Simulation summary

## Ba2LaCu2TaO8 [P4/mmm], O-site F (2-fold site), 1 out of 16
WC results
density of states within about 0.4 eV of the Fermi level: 0.092 states/eV per atom

## ordered AlP0.25As0.25Sb0.5 [Cm], (010)-oriented surface, d_slab = 6.2 Å
DFT (PBEsol) results
remark: doubtful
work function: 5.1 eV

## CuAlTi2O6 [R3], neutral Al-site vacancy, supercell size: 40 atoms
DFT (PBEsol) results
net spin moment of the cell: 3 μB
largest spin moment on one atom: 0.511 μB

## TiVW2O10 [Pmm2]
DFT (PBE) results
remark: doubtful: the cell and its end members may not have kept one structure
energy of mixing from TiWO5 and VWO5 in the Pmm2 structure: -3.504 meV/atom